DFT results

Compound & Symmetry & Case & Theory & Remark & Result & measured \\
\hline
triclinic BiBaLiICl5 & P1 & - & HSE & - & calculated band-gap energy 4.3 eV & - \\
MoP & P-6m2 & +3.6% shear strain between [11-20] and [0001] & r²SCAN+D3(BJ)-ATM & - & DOS within ~0.2 eV of E_F 0.367 states/eV per atom; avg. Fermi velocity v_F 6.439 10⁵ m/s; energy difference ΔE with respect to the unstrained lattice 10.51 meV/atom; shearing stress 6.517 GPa & - \\
Fe2B & I4/mcm & +1.2% biaxial strain in the (001) plane & GGA-PBEsol & - & energy difference ΔE with respect to the unstrained lattice 4.215 meV/atom; average in-plane normal stress (+ tensile, − compressive) 6.533 GPa & - \\
orthorhombic PdVTa4 & Amm2 & +2% axial strain in the [100] direction & r²SCAN & - & DOS within ~0.2 eV of E_F 0.883 states/eV per atom; energy difference ΔE with respect to the unstrained lattice 3.163 meV/atom; uniaxial stress (+ tensile, − compressive) 2.986 GPa & - \\
trigonal Rb2Sn2SbBi & P3m1 & - & GGA-PBEsol & - & second-order elastic constant C44 13.52 GPa; ν (Hill average) 0.261; polycrystalline P-wave velocity 2.719 km/s; aggregate shear-wave velocity V_S 1.546 km/s; Debye temperature (elastic) 151.0 K & - \\
monoclinic Bi2Ag2Pb2Se3S3 & Pm & - & revTPSS & doubtful: it includes the strain energy of another functional's geometry & heat of formation -0.3 eV atom⁻¹ & - \\
trigonal CaGeF6 & P-31c & - & BEEF-vdW & doubtful: it includes the strain energy of another functional's geometry & heat of formation -3.1 eV atom⁻¹ & - \\
orthorhombic Al2Fe3 & Fdd2 & (010) in-plane biaxial strain of -1.6% & GGA-PBEsol & - & atomic volume 12 Å3/atom & - \\
monoclinic C7H3F2N & P21/m & pressurized to 1.5 GPa & GW (G0W0@PBEsol) & - & calculated lowest direct bandgap 5.812 eV & - \\
AlV2C MAX phase & - & (10-10) in-plane biaxial strain of +2.25% & GGA-PBEsol & - & calculated band-gap energy 0.0 eV & unstrained AlV2C (MAX phase, P63/mmc): band gap = 0 eV (a metal, no gap) \\
cubic Cd3MgTe4 & Pm-3m & - & rMS-RPBEl & - & DOS within ~0.2 eV of E_F 0.455 states/eV per atom & - \\
trigonal PtHfS3Te & P3m1 & +1.5% axial strain in the [0001] direction & TPSS & doubtful & hole effective mass (harmonic mean over directions) 1.939 m0 & - \\